First-principles data

Compound	Symmetry	System	Method	Remark	Conduction-band effective mass [m₀]
BaSrO$_4$	Pmmn, #59	2:2 superlattice	r²SCAN	-	0.71
Mo3WO12	P4	-	r²SCAN	-	0.25
Sc2STeSe	P2/m, No. 10	-	r2SCAN+rVV10	-	0.41
Na$_2$SnF$_6$	P$\bar{3}$1m, #162	-	v2-sregTM	-	0.62
CaGa$_2$SiP$_3$N	Cm, #8	-	r2SCAN+D4	-	0.19
K$_3$In$_2$I$_5$	I4/mmm, #139	-	r²SCAN	-	0.34
KSrHgSb	F$\bar{4}$3m, #216	-	LDA	-	0.22
Pb3GeO8	R-3	-	HSE	-	0.10
Pb$_2$SnZnTe$_4$	Pm, #6	-	MS2	doubtful	0.29
Ba$_2$GeSiN$_4$	I$\bar{4}$, #82	-	GGA-PBEsol	-	1.37
NaBSiS$_4$	I$\bar{4}$, #82	-	GGA-PBEsol	doubtful	0.71
Al$_4$Si$_4$As$_3$P	Cm, #8	-	r2SCAN+D3(BJ)	doubtful	0.34
Rb$_4$H$_2$O$_2$BrCl	Pm, #6	-	optPBE-vdW	-	0.42
Cu$_2$InGaO$_4$	C2/m, #12	-	EV93	-	0.47
AgCuMgSiTe$_4$	I$\bar{4}$, #82	-	GGA-PBEsol	-	0.09
Mg$_6$TeS$_5$	Pm, #6	-	GGA-PBEsol	-	0.24
AlPSiSe	P3m1, #156	-	r2SCAN+D4	doubtful	0.50
InAl$_3$Sb$_2$As$_2$	R3m, #160	-	HSEsol	-	0.10
BaTaNbF$_6$	P312, #149	-	optPBE-vdW	-	0.27
Zn$_2$GeSiP$_4$	I$\bar{4}$, #82	-	LDA	-	0.56
Zn$_2$Al$_3$InO$_8$	R$\bar{3}$m, #166	-	r²SCAN	-	0.33
YGaV$_2$O$_8$	I$\bar{4}$, #82	-	AM05	-	3.01
YAlCO	R$\bar{3}$m, #166	-	r²SCAN	-	0.39
Ba2Sr2CaO5	Cm	-	HSEsol+SOC	doubtful	0.51